| crystal | space group | case | theory | result |
|---|---|---|---|---|
| Al4NPAs2 | Pmm2 | - | PBE+D3(BJ) | formation energy per atom 0.08 eV per atom |
| Ni2In-type rubidium sulfide | - | - | mBJ | calculated Eg^dir 4.016 eV |
| Al5 Ga2 | C2/m | - | DFT-LDA | mean atomic volume 16.1 Å3/atom |
| ordered Sn₀.₅Ge₀.₅O₂ | Cmmm | under +0.75% shear between [100] and [001] | GGA-PBEsol | energy relative to the unstrained structure 0.279 meV per atom; τ_shear 1.096 GPa |